According to HSE06+rVV10 on r2SCAN+rVV10 geometries, one Na atom on free-standing pristine graphene sheet under 4% biaxial tension (remark: the same calculation in r2SCAN+rVV10 missed its lab check) has a binding energy (at its deepest site, against the free atom, positive if bound) of 1.19 eV and an energy relative to the free atom (at the transition state for passing through) of 11.44 eV.
At the r2SCAN level, the W-C pair (W on Mo's site and interstitial C) in Mo (space group Im-3m) (108-site supercell, 3.54 Å apart, sharing 2 host neighbours, C beside 6 Mo) (remark: not checked against measurements) shows a binding energy (positive if they attract) of -0.006 eV.
At the RPBE on r2SCAN+rVV10 geometries level, one Sr adatom on free-standing monolayer 1H-MoS₂ with a 21.8° pentagon-heptagon tilt boundary containing Mo-Mo bonds (remark: the same calculation in r2SCAN+rVV10 missed its lab check) shows a binding energy (at its deepest site, against the free atom, positive if bound) of 3.67 eV, an energy relative to the free atom (at the transition state for passing through) of 3.47 eV, an energy relative to an adatom on the pristine sheet (at its deepest site) of -2.97 eV and an energy relative to an adatom on the pristine sheet (at the transition state for passing through) of 4.17 eV.
At the RPBE on rescaled r2SCAN geometries level, the Cl-F pair (both atoms off-center substitutionals on Ru sites) in Ru (space group P6$_{3}$/mmc, hexagonal) (96-site cell, pair separation 2.42 Å (lattice sites 2.65 Å apart), no host neighbours in common, CN(Cl–Ru) = 4, CN(F–Ru) = 2) (remark: the same calculation in r2SCAN missed its lab check on indium's pairs in Cu and Ag; may include binding to the vacancies beside the guests) shows a binding energy (positive if they attract) of 1.344 eV.